| formula | symmetry | case | functional | density of states N(E) averaged over approximately EF ± 0.4 eV [states/eV per atom] | DOS spin polarization near EF [%] | total spin magnetic moment of the cell [μB] | largest atomic spin magnetic moment [μB] |
|---|---|---|---|---|---|---|---|
| CoAgCu2 | Pmm2 | Li substituting for Ag, 12.5% Li | PBEsol | 0.825 | -59.40 | 12.05 | 1.528 |